r²SCAN gives zincblende Si0.5Ge0.5 a longitudinal speed of sound in a polycrystal of 6.593 km/s, a transverse speed of sound in a polycrystal of 4.049 km/s and an elastic Debye temperature of 480.0 K.

GGA-PBEsol predicts that the orthorhombic Ag2BaSe4Ti(001) surface (I222) (12.6 Å film) has an ionization energy of 5.07 eV.

In experiments on ZrSi2 (Cmcm), the work function is 3.8 eV (298 K). LDA predicts that the (001) surface of ZrSi2 (Cmcm) (9.2 Å film) has a work function of 4.61 eV.

Experiment gives bulk PbS (Fm-3m) a band gap of 0.41 eV (direct). r²SCAN predicts that the (001) surface of galena (PbS) (Fm-3m) (8.9 Å film) has a calculated band gap of 1.29 eV.

r2SCAN0 predicts that rhombohedral ordered AlIn0.5Ga0.5O3 (R3) has a calculated band gap of 6.05 eV.

HSE gives monoclinic Al2InN3 (Cm) a calculated widest gap near the Fermi level of 2.841 eV and a calculated gap between filled and empty levels of 2.841 eV.

PW91 predicts that a slab cut parallel to the (11-20) plane of ordered Ga0.6Al0.4Sb (about 9 Å thick ({110} on the underlying cubic axes), with As for the outermost Sb) has a calculated band gap of 0.77 eV.

GGA-PBE gives the (0001) surface of Pd2In3 (P-3m1) (16.9 Å film) a mean distance to the nearest neighbour of 2.786 Å, a distance between the film's outermost nuclei of 15.17 Å and a shortest distance between two atoms of 2.734 Å.

LDA gives ZrSnS2Se2 (P2/m) (remark: doubtful) a density of states within about 0.4 eV of the Fermi level of 0.182 states/eV per atom.

r²SCAN gives monoclinic C3Nb4Ta2 (C2/m) a density of states within about 0.4 eV of the Fermi level of 0.333 states/eV per atom.

GGA-PBE predicts that MgZn2O3 (P3m1) (under +0.75% of biaxial strain in the (0001) plane ({111} on the underlying cubic axes)) has a lattice constant a of 3.295 Å and a lattice constant c of 7.934 Å.

PET-OMat-S+D3(BJ) (machine-learned potential) predicts that ε-InSe (P-6m2) has a volume of 29.3 Å³/atom.